Computed values

Hacac adsorbed on Al/Sc-terminated Al3Sc(111), Hacac: acetylacetone (enol); rev-vdW-DF2 (remark: this method missed its lab check); adsorption energy E_ads (negative = bound): -1.65 eV; reaction energy to form it from the gases CH₄, H₂O and H₂: 3.65 eV
gaseous Mo(NtBu)Cl2, name: (tert-butylimido)dichloromolybdenum; ωB97M-V without VV10//ωB97X-D3(BJ) (remark: not checked against measurements); static isotropic electronic polarizability α_iso: 19.5 Å^3
monoclinic hafnium dioxide in No. 14, Na_Hf, total spin moment of 0 μB in the -1 charge state and 1 μB in the -2 charge state; HISS + one-dimensional multiphonon theory with HSE06 coupling (remark: one charge is never the lowest (negative U); the carrier changes its orbital on the way; one vibration describes it poorly; from an extrapolated curve; such values missed their lab check badly, and real capture can be far faster); direct MPE electron capture cross section at 300 K (initial charge -1): 2e-17 cm²
amorphous InGaZnO4 of low density (5.53 g/cm³), In atom (neighbours O at 2.12, 2.17, 2.19, 2.24, 2.24 and 2.25 Å; nearest metal In at 3.19 Å; 2.73 Å from the defect) at interstitial H (charge +1; as a hydroxyl; nearest metals In at 2.7 Å, In at 2.7 Å, Ga at 2.9 Å, In at 3.6 Å and Ga at 4.0 Å); HSE06 on r²SCAN geometries (remark: such values missed their lab check, which had only other elements; a learned potential made the glass; the sign means little, as η is near 1); C_Q(¹¹⁵In): -173 MHz; ηQ: 0.91
boron nitride (BN) in No. 216, Mg_B, charge state +1, 2 unpaired electrons, free-carrier scattering neglected, defect concentration 1 × 10²⁰ cm⁻³; HSE06 (partly with r²SCAN force constants) + T-matrix and Boltzmann transport (remark: the same calculation in r2SCAN missed its lab check on dopants that give free carriers; leaves out scattering by the defect's spin or reorientation; rough, as its spin state depends on the k-points); lattice thermal conductivity κL at 300 K in the mass-only approximation for defect scattering: 640 W/(m K)
SiH3(NiPr2) adsorbed on Si(100)-(2×1), with one NH2 and one H on each dimer, and every NH2 on the same side of the row, coverage 0.85 per nm², intact; r²SCAN+rVV10; Bader charge on the adsorbate (net, positive for electron loss): -0.01 e; shift in the local vacuum level above the surface upon adsorption: -0.18 eV
reaction Ni(CH3NC(CH3)NCH2)* → Ni* + CH3NC(CH3)NCH2* on Ni-terminated δ-Ni2Si(100) (axes b < a < c); harmonic transition-state theory on optB88-vdW//rev-vdW-DF2 (remark: the same calculation in rev-vdW-DF2 missed its lab check on barriers); lg(k_fwd/s⁻¹) at 200 °C: 9.9; lg(k_fwd/s⁻¹) at 300 °C: 10.4; lg(k_fwd/s⁻¹) at 400 °C: 10.8; log10 of the backward rate constant in site⁻¹ s⁻¹ at 300 °C and unit coverages: 9.4
Ru-decorated Σ5 (310)[001] symmetric tilt GB in face-centred cubic Cu, substituted for Cu, areal solute concentration 4.95 atoms/nm²; PBEsol + Landauer transport (remark: the same calculation in r2SCAN missed its lab check on pure metals' clean boundaries; what a magnetic solute adds depends strongly on the functional; the functionals differ on the solute's moment; may not be converged; its magnetic state is unsure); AR_↑: 1.25 fΩ m²; spin-down areal resistance: 1.25 fΩ m²
the reaction AlFI2* → AlFI* + I* on Al-terminated Al3Ti(110); harmonic transition-state theory on optB88-vdW//rev-vdW-DF2 (remark: the same calculation in rev-vdW-DF2 missed its lab check on barriers); lg(k_fwd/s⁻¹) at 200 °C: 10.5; lg(k_fwd/s⁻¹) at 300 °C: 10.8; lg(k_fwd/s⁻¹) at 400 °C: 11.1; log10 of the backward rate constant in site⁻¹ s⁻¹ at 300 °C and unit coverages: 12.1; log10 of the reactive sticking coefficient at 300 °C: 0.0
the gas-phase reaction WCl5 + Si(OOH)(OSiH3)3 → W(OOSi(OSiH3)3)Cl4 + HCl, second reactant: a molecular model of a hydroperoxide; surface modeled: silica; ωB97X-D3(BJ) (remark: the new group bends back onto the metal, which a surface may not allow); S(products) − S(reactants) at 298 K and 1 bar: -59.6 J/(mol K); zero-point energy difference (products minus reactants): -10.1 kJ/mol
ordinary-density a-SiO₂ constructed with a bond-switching algorithm, reaction Si-O + H2O → Si-OH + H-O of one molecule with one Si-O bond, representative scissile bond of 1.6 Å, attacked Si center 4-fold coordinated by O, departing O 2-fold by Si with a bond angle of 156°; rev-vdW-DF2 on r²SCAN+rVV10 geometries (remark: barely checked against measurements; the glass is a bond-switching model; probably about 0.2 eV too low, to judge by coupled cluster on molecules); transition-state energy relative to the gas-phase molecule and pristine glass: 1.50 eV; activation barrier ΔE‡ referenced to the molecule's most stable precursor state at the bond: 1.92 eV
amorphous InZnO_x (In/Zn = 2/1), O atom (neighbours Zn at 2.09 Å (which has 4 O), In at 2.14 Å (3 O), In at 2.18 Å (6 O), In at 2.26 Å (6 O); 3.02 Å from the defect) at an O vacancy (charge +1; the missing O was bonded to 3 In; nearest metals In at 2.0 Å, In at 2.1 Å, In at 2.9 Å, In at 3.2 Å and In at 3.7 Å); DFT-r2SCAN (remark: not checked against measurements; a learned potential made the glass; it may ionize in a larger cell; this form is never the stable one in HSE06); ¹⁷O isotropic hyperfine coupling constant: -49.8 MHz; smallest-magnitude principal value of the ¹⁷O hyperfine tensor: -43.1 MHz; principal ¹⁷O HFCC (middle in magnitude): -43.4 MHz; principal value of A(¹⁷O) with the largest magnitude: -63.0 MHz